Simulation summary

Crystal & Symmetry & Theory & net magnetization [Bohr magnetons per atom] \\
\hline
Cu$_{3}$SiO$_{4}$ & Cccm & r2SCAN+U+rVV10 & 0.00 \\